First-principles data

Within DFT (PBE), Ni4NbZrSi4 (Cmmm, orthorhombic) is found to have a D(E) averaged from about 0.2 eV below to about 0.2 eV above E_F of 0.612 states/eV per atom.